- ReAlSi [I4mm]: LDA enthalpy of formation -0.52 eV per atom
- Rb2NaGaI4 [P2/m]: HSE06 enthalpy of formation -1.30 eV per atom